{"formula": "P on Si's site with added H near the interface of SiO2 on Si0.75Ge0.25(001) strained to Si", "case": "3.5 Å into the Si0.75Ge0.25 from interface 1", "xc": "hybrid DFT (HSE06)", "remark": "one site in one model; not checked against measurements", "binding energy (positive if bound) relative to a free H atom (charge +1 before and after) [eV]": 0.83}